DFT results

| formula | space group | system | functional | average volume per atom [Å^3/atom] |
|---|---|---|---|---|
| Cu3S3TaTe | R3m | +2% strain applied along the [1-100] axis | MACE-MPA-0 (machine-learned potential) | 23.1 |